Computed values

We ran rev-vdW-DF2 on GaHg2CuSe3S (Cc) (remark: doubtful: it includes the strain energy of another functional's geometry) and found that its configurational energy relative to the ordered Cm structure containing 67% unlike pairs is -2.834 meV atom⁻¹.